First-principles data

CaScCu2Ga2 in P-3m1, no. 164 was studied in r2SCAN, where its unscreened intraband plasma energy equals 4.43 eV, its smallest principal Drude plasma energy ħω_p equals 3.70 eV, its lowest-energy plasmon equals 13.17 eV, its solar absorptance of an opaque sample equals 47 %, its VLT (10 nm film) equals 29 % and its spectral width of the hyperbolic regime equals 0.02 eV.
LaCuZnSi2 in I-4m2, no. 119 was studied in r2SCAN, where its mean Bader effective charge QB of La equals 1.49 e, its mean Bader effective charge QB of Cu equals -0.26 e, its mean Bader effective charge QB of Zn equals 0.03 e and its mean Bader effective charge QB of Si equals -0.63 e.
Within r2SCAN, Rb2Cu2US4 in C2/m, no. 12 is found to have a magnetization M of 0.0 Bohr magnetons per atom.
BaCo2Ga6Al3 in P6/mmm, no. 191 was studied in r2SCAN, where its G-modulus equals 64.6 GPa, its Young's modulus equals 155 GPa, its Poisson's ratio equals 0.20, its density equals 6.04 g/cm3, its bulk modulus (K) equals 86.9 GPa and its universal anisotropy factor AU equals 0.08.
Rb2BaHgCl6 in P21/c, no. 14 was studied in r2SCAN+rVV10, where its number of 4p electrons per rubidium atom in filled states equals 6.0, its Rb 4p-band center vs. VBM (occupied states) equals -8.62 eV, its number of 5p electrons per barium atom in filled states equals 6.0, its Ba 5p-band center vs. VBM (occupied states) equals -10.63 eV, its number of 5d electrons per mercury atom in filled states equals 10 and its Hg 5d-band center vs. VBM (occupied states) equals -4.81 eV.
MnFe2CuN in P4/mmm, no. 123 was studied in r2SCAN, where its calculated bandgap equals 0.0 eV.
manganese(II) hexacyanoosmate(II) in P-31m, no. 162 was studied in r2SCAN, where its mean Bader effective charge QB of Mn equals 1.58 e, its mean Bader effective charge QB of Os equals 1.29 e, its mean Bader effective charge QB of C equals 0.85 e and its mean Bader effective charge QB of N equals -1.59 e.
CaAg2GaF8 in P2/m was studied in r2SCAN shifted to the HSE06 gap, where its index of refraction for b-polarized light (589 nm) equals 0.90, its refractive index at 589 nm for light polarized at 27° to a equals 1.51 and its n(589 nm) at 31° from c equals 1.66.